First-principles data

When CaCo2Sb2 (space group I4/mmm) is calculated with DFT (PBEsol), the formation enthalpy is -0.3 eV/atom. We ran HSE06 hybrid DFT on Sn substituting for As (site 1 of 2) in InGa5P3As3 (space group Pmm2) (1 in 6) and found that its calculated maximum gap around the Fermi energy is 0.309 eV and its calculated E_gap (HOMO-LUMO) is 0.000 eV. When Ti substituting for Zr in Zr2Ir3PtSi4 (space group C222) (1 in 6) is calculated with r2SCAN meta-GGA, the N(E) within ~0.4 eV of E_F is 0.379 states/eV per atom. When a neutral V_Ru center in RhRuSr2Ge2 (space group No. 115) (24-atom supercell) is calculated with HSE06 hybrid DFT, the N(E) within ~0.4 eV of E_F is 0.456 states/eV per atom. We ran r2SCAN+rVV10 on a neutral Te_i center in Pd2Te3 (space group No. 164) (30-atom supercell) and found that its N(E) within ~0.4 eV of E_F is 0.505 states/eV per atom. When a neutral V_W center in MoWTaP3 (space group No. 146) (24-atom supercell) is calculated with DFT (PBEsol), the N(E) within ~0.4 eV of E_F is 0.349 states/eV per atom. When a neutral N vacancy (site 3 of 8) in GaAl4B3N8 (space group Cm) (32-atom cell, from the pure elements) is calculated with SOGGA11 (remark: doubtful: it includes the strain energy of another functional's geometry), the formation energy is 4.3 eV. When a (11-20) slab of HgCaBr2 (space group No. 166) (slab thickness = 8.3 Å) is calculated with r2SCAN+SOC, the electron affinity (EA) is 2.5 eV. When a (010) slab of Ca6O5F (space group No. 12) (slab thickness = 5.1 Å) is calculated with HISS (remark: doubtful: it includes the strain energy of another functional's geometry), the surface energy σ is 1.6 J m⁻². When a Mn_Co center (site 2 of 2) in NiPt5Co4 (space group No. 123) (25% Mn doping) is calculated with PBEsol+DMFT, the largest long-lived d-shell local moment in the paramagnetic state is 3.885 Bohr magnetons and the largest instantaneous d-shell moment m_inst is 4.001 Bohr magnetons. We ran r2SCAN meta-GGA on a Hf_Zr center (14-fold site) in Zr3GeN (space group No. 63) (1 out of 18) and found that its lattice constant a is 3.493 Å, its unit-cell parameter b is 11.19 Å, its c-axis length is 8.622 Å, its average distance from the dopant site to its 2 nearest neighbors is 2.226 Å and its volume change per atom is -0.244 %. When AlNb2TiC3 (space group No. 160) is calculated with mBEEF, the N(E) within ~0.4 eV of E_F is 0.426 states/eV per atom.